Computed values

- Li3NbO4 [I-43m], Li vacancy, in the growth that favours it most: r2SCAN with HSE06 band edges defect formation energy at mid-gap 0.58 eV
- silver tetrachloroaurate (AgAuCl4) [C2/c], silver-site cadmium (Cd(Ag)), host decomposition products as atomic reservoirs: r2SCAN+rVV10 with HSE06 band edges (remark: further charges may be stable) defect formation energy at mid-gap 0.46 eV
- indium monotelluride (InTe) [R3m], tellurium-site arsenic (As(Te)), Wyck. 3a, frac. coords. 0 0 0.49, most defect-favoring growth limit: r2SCAN+rVV10 with HSE06 band edges defect formation energy at mid-gap 0.36 eV
- chalcopyrite copper aluminum diselenide, copper vacancy (V(Cu)), at the chemical potential limit most favorable to the defect: r2SCAN with HSE06 band edges defect formation energy at mid-gap -0.51 eV